DFT results

r2SCAN gives an O atom (bonded to 3 In and 1 Ga; 3.52 Å from the defect) at interstitial H (charge -1; as H on metal; nearest metals In at 1.9 Å, In at 2.2 Å, In at 2.5 Å, In at 2.6 Å and Zn at 3.2 Å) in amorphous In-Ga-Zn oxide (In:Ga:Zn = 4:1:1) (remark: such values missed their lab check; a learned potential made the glass; usually not the lowest form at this charge; includes a lasting rearrangement of the glass) a ¹⁷O NMR quadrupolar coupling parameter C_Q of 2.22 MHz and an EFG asymmetry parameter η of 0.53.